DFT results

With PET-OMat-S (machine-learned potential), we obtain for monoclinic NaCrTeS4 (#10) (remark: without LO-TO splitting) a highest phonon wavenumber at q = 0 (without LO–TO splitting) of 323 1/cm.